* orthorhombic Zr3CP (Cmcm), (100) face, 5.2 Å thick: vdW-DF3-opt2 workfunction 3.73 eV
* WSi2C3, (010)-oriented slab, film thickness ~14 Å, plane indexed on the ordered lattice, Sn replacing the outermost C atoms: DFT (r2SCAN) workfunction 4.09 eV
* tetragonal Ti2Ge (I4/mcm), (101) face, 11.7 Å thick: HISS workfunction 3.60 eV
* trigonal Hf6In2N (P-3m1), (0001) face, 15.3 Å thick: r2SCAN+SOC workfunction 4.28 eV
* Ti2NbMoC4 (R-3m), (11-20) surface, 6.1 Å film: hybrid DFT (HSE06) workfunction 3.95 eV
* Mg2Pd3Sn (P-3m1), (11-20) surface, 11.3 Å film: r2SCAN+D3(BJ) workfunction 4.29 eV
* Y3NiIn5 (P-62m), (10-10) surface, 12.8 Å film: HSEsol (remark: doubtful) workfunction 3.74 eV
* hexagonal BaIrGa2 (P6_3/mmc), (10-10) face, 7.4 Å thick: hybrid DFT (HSE06) workfunction 3.45 eV
* rhombohedral Ta3Mo4 (R-3m), (0001) face, 13.0 Å thick: HISS workfunction 3.95 eV
* Hf3CoGe2 (Pnma), (100) surface, 15.8 Å film: HSEsol workfunction 4.30 eV
* monoclinic Pd8Si2S (C2/m), (110) face, 7.6 Å thick: hybrid DFT (HSE06) (remark: doubtful: the cells may differ in a second way, such as a distortion that only some of them made, so their differences needn't come from the stated change) workfunction 5.00 eV
* tetragonal Fe2AlSi (P4/mmm), (110) face, 11.8 Å thick: DFT (r2SCAN) workfunction 4.62 eV
* NiMoO4 (Cmcm), (110) surface, 9.4 Å film: DFT (PBEsol) workfunction 4.52 eV
* trigonal LiCeCu2P2 (P-3m1), (11-20) face, 7.9 Å thick: PBEsol+SOC workfunction 3.38 eV
* tetragonal Ti3PdNi2 (P4/mmm), (101) face, 10.8 Å thick: DFT (r2SCAN) workfunction 4.18 eV
* CoPt5 (Cmmm), (010) surface, 11.6 Å film: DFT (r2SCAN) workfunction 5.43 eV
* tetragonal YCuAs2 (I4/mmm), (100) face, 3.9 Å thick: DFT (PBEsol) workfunction 4.27 eV
* Hf3Ti2In, (010)-oriented slab, film thickness ca. 13 Å, Miller indices {110} in the underlying tetragonal lattice, Al substitution at the outermost Ti positions: DFT (r2SCAN) workfunction 4.09 eV
* Ta6Mo (I4/mmm), (101) surface, 9.6 Å film: optPBE-vdW workfunction 3.94 eV
* rhombohedral Hf2InC (R3m), (11-20) face, 8.2 Å thick: hybrid DFT (HSE06) workfunction 3.33 eV
* monoclinic Ge2SbTe4 (C2/m), (110) face, 7.8 Å thick: r2SCAN+SOC workfunction 4.83 eV
* CaAu2AgZn2 (P-3m1), (10-10) surface, 7.7 Å film: r2SCAN+SOC workfunction 4.44 eV
* tetragonal MgYSc (P4/nmm), (100) face, 8.4 Å thick: r2SCAN+rVV10 workfunction 3.23 eV
* ScPdAg (Cmcm), (001) surface, 10.7 Å film: vdW-DF-cx workfunction 3.63 eV